First-principles data

crystal & space group & system & method & elastic Debye temperature [K] & lab value \\
\hline
CaLiP & P6$_{3}$/mmc & - & PBEsol & 542.0 & - \\
Cs$_{4}$Au$_{2}$PBi & Amm2 & - & HSE06 & 81.47 & - \\
HfNiSi3 & P2/m & - & PBEsol & 483.5 & - \\
TaRh$_{2}$Co & Ama2 & - & r2SCAN & 438.1 & - \\
AgAlS$_{2}$ & R3m & - & PET-OMAD-S (machine-learned potential) & 329.1 & - \\
V3Co4Ge2Si2 & Immm & - & PBEsol & 516.6 & - \\
Ca$_{4}$Pd$_{3}$PtZn$_{2}$ & C2 & - & PBEsol & 266.1 & - \\
LuGaB$_{2}$O$_{6}$ & R$\bar{3}$ & - & PBEsol & 569.5 & - \\
CoSi$_{2}$ & C2/m & - & r2SCAN & 570.2 & CoSi2 (Fm-3m): Debye temperature = 510 K \\
Gd$_{2}$Pd$_{6}$In & P$\bar{3}$m1 & - & HSE06 & 197.4 & - \\
NbCuNi & Pma2 & - & PBEsol & 442.4 & - \\
Pd$_{3}$Cu$_{7}$ & C2/m & - & PBEsol & 339.9 & - \\
Ca$_{2}$ZnS$_{3}$ & P$\bar{3}$m1 & - & PBEsol & 340.2 & - \\
W$_{2}$Ru$_{5}$Co & Amm2 & - & r2SCAN & 487.4 & - \\
NbSi$_{2}$ & Cmcm & - & HSE06 & 549.4 & NbSi2 (P6222): Debye temperature = 579 K (calorimetric, low-temperature specific heat) \\
In$_{2}$Al$_{4}$As$_{3}$Sb$_{3}$ & P3m1 & - & r2SCAN & 289.8 & - \\
K$_{2}$NaBi & P6$_{3}$/mmc & - & r2SCAN & 165.4 & - \\
Hf$_{2}$Pd$_{3}$Au$_{4}$ & C2/m & - & PBEsol & 259.3 & - \\
WC$_{2}$ & R$\bar{3}$m & - & r2SCAN & 509.1 & - \\
Ga$_{2}$AlN$_{2}$P & Imm2 & - & PBEsol & 575.5 & - \\
CsScSSe & R3m & - & r2SCAN & 279.9 & - \\
TaSn2 & Fddd & - & PBEsol & 275.1 & - \\
PtAg$_{3}$ & P6$_{3}$/mmc & initial symmetry P63/mmc & PET-OMAD-S (machine-learned potential) & 180.1 & - \\
La6Sb3PSe2 & C2/m & on the lattice of La6As3PSe2 & PBEsol & 269.1 & - \\